Computed values

compound, system, method, remark, "O 1s binding energy (referenced to the vacuum level of the adsorbate-free surface, calibrated to one measured line) [eV]", ΔEB(O 1s) relative to the substrate line [eV]
"hydroxyl-terminated monoclinic HfO2 (-111) (terminal OH: 2.3 nm⁻², bridging OH: 2.3 nm⁻², H2O: 2.3 nm⁻²)", "O atom (bonded to C, and to Hf of the surface; accepting an H bond from O) of intact adsorbed acetylacetone (enol), surface coverage 0.76 nm⁻²", HSE06 ΔSCF on r2SCAN+rVV10 geometries, "its lab check passed, but had no case like this; at best metastable, as a reacted form is lower", 537.40, 2.67